- monoclinic Sc₂LaCs₃S₆ in Cm, No. 8: vdW-DF3-opt1 energy of mixing from CsScS2 and CsLaS2 in the R3m structure 19.07 meV/atom